DFT results

YSc3Al2N6 (Cm)
functional: r²SCAN
remark: doubtful: it includes the strain energy of another functional's geometry
formation energy: -1.8 eV/atom

SnMoSe4 (P3m1)
functional: DFT-LDA
remark: doubtful: it includes the strain energy of another functional's geometry
formation energy: -0.3 eV/atom

ZnBa2Ca2Pd3O8 (P4/mmm)
functional: MACE-MPA-0 (machine-learned potential)
formation energy: -1.8 eV/atom

Sn2C3 (R3m)
functional: r2SCAN+rVV10
formation energy: 1.2 eV/atom

Si2NbTa2C5 (Imm2)
functional: PET-OMAD-S (machine-learned potential)
formation energy: -0.1 eV/atom

Pt2NiCu3 (Cm)
functional: LAK
remark: doubtful: it includes the strain energy of another functional's geometry
formation energy: -0.1 eV/atom

TaNbCo4 (R-3m), spins ferromagnetic
functional: DFT-LDA
remark: doubtful: it includes the strain energy of another functional's geometry
formation energy: -0.3 eV/atom

ordered W0.75Mo0.25S2 (P-6m2)
functional: PBE+D3(BJ)
formation energy: -1.0 eV/atom

In3PAs2 (I-4m2)
functional: PET-OMAD-S (machine-learned potential)
formation energy: -0.2 eV/atom

ordered Na0.5Li0.5MnSe2 (Pm)
functional: GGA-PBE
formation energy: -0.6 eV/atom

cubic perovskite KPbBr3 (Pm-3m)
functional: DFT-LDA
formation energy: -1.4 eV/atom

NiSBr (Pmmn)
functional: PBE+D2
remark: doubtful: it includes the strain energy of another functional's geometry
formation energy: -0.4 eV/atom

CuSiO3 (Imm2)
functional: SevenNet-0 (machine-learned potential)
formation energy: -1.7 eV/atom

AsPF10 (P-1)
functional: PBE+D3(BJ)
formation energy: -2.2 eV/atom

CuAl5 (P-3m1)
functional: PET-MAD-S 1.6 (machine-learned potential)
formation energy: 0.0 eV/atom

ZrGeSi2O8 (Cmm2)
functional: RPBE
formation energy: -2.2 eV/atom

MnPtNi6 (P4/mmm)
functional: revPBE
formation energy: -0.1 eV/atom

BiSbSe3, isolated sheet
functional: GGA-PBEsol
formation energy: -0.3 eV/atom

TiSiO4 (Pmma)
functional: GGA-PBE
formation energy: -2.9 eV/atom

ordered Zr0.75Ti0.25S2 (Amm2)
functional: GGA-PBEsol
remark: doubtful: it includes the strain energy of another functional's geometry
formation energy: -1.3 eV/atom

TiVO4 (I-4m2), Pmn2₁ symmetry before optimization
functional: GGA-PBE
remark: doubtful: it includes the strain energy of another functional's geometry
formation energy: -2.6 eV/atom

In4B4As3Bi5 (Pmm2)
functional: PBE+D3(BJ)
remark: doubtful: it includes the strain energy of another functional's geometry
formation energy: 0.5 eV/atom

ordered In0.5Ga0.5S (I222)
functional: SevenNet-0 (machine-learned potential)
formation energy: -0.5 eV/atom

MoCo2Ge (Fm-3m)
functional: GGA-PBEsol
formation energy: 0.0 eV/atom